Computed values

We ran DFT-PBEsol on MgZn2S3 (space group Pmn21) (on the lattice of MgCd2S3) and found that its mean nearest-neighbor separation is 2.457 Å and its mean distance d_avg of the 4 nearest atoms from the Zn site is 2.464 Å. When ordered Cd0.5Zn0.5O (space group P3m1, No. 156) (-2.4% biaxial strain in the (0001) plane) is calculated with DFT-PBEsol, the lowest zone-centre optic mode frequency (negative when imaginary) is 55.37 cm-1. When Sr2RuNbO6 (space group I4/m) (+1.5% biaxial strain in the (001) plane, other dimensions held) is calculated with DFT-PBE, the calculated energy band gap is 0.00 eV. When Fe9CoPtPd (space group Pm, No. 6) is calculated with PET-OMat-S (machine-learned potential), the incompressibility is 163 GPa.